At the WC level, Ti3Cu in P4/mmm shows an electronic density of states near the Fermi level (within about 0.2 eV) of 0.935 states/eV per atom and a ⟨v_F⟩ of 2.131 10⁵ m/s.
At the r²SCAN level, rhombohedral Si3Ge7 in R3m (+2% biaxial strain in the (0001) plane, other dimensions held) (remark: without LO-TO splitting) shows a highest phonon wavenumber at q = 0 (without LO–TO splitting) of 450 cm-1.
At the HSE06+D3(BJ) level, monoclinic In2SiGeS6 in Cm shows an average volume per atom of 21.4 Å³ per atom.
At the r2SCAN+rVV10 level, cubic Sc2AgGa in Fm-3m shows an average volume per atom of 19.2 Å³ per atom.
According to HSE, trigonal K3Ta2BiO9 in P-3m1 (+2.25% biaxial strain in the (0001) plane) has an average volume per atom of 13.5 Å³ per atom.
According to HSE, monoclinic Sn5SiGe2 in Cm has a formation energy of 0.09 eV per atom.
According to PET-OMAD-S+D3(BJ) (machine-learned potential), InAl4P3As2 in R3m (remark: without LO-TO splitting) has a highest phonon wavenumber at q = 0 (without LO–TO splitting) of 466 cm-1.
At the GGA-PBEsol level, rhombohedral CdSnTe2 in R-3m (on the lattice of MgSnTe2) shows an electronic density of states near the Fermi level (within about 0.2 eV) of 0.283 states/eV per atom, a ⟨v_F⟩ of 6.568 10⁵ m/s, a free-carrier plasma energy averaged over all directions of 3.497 eV, an intraband plasma energy for polarisation parallel to the basal plane of 3.450 eV, a Drude plasma energy ħω_p along the c axis of 3.590 eV and a mean ρ_0 × λ over crystal directions of 27.54 10⁻¹⁶ Ω m².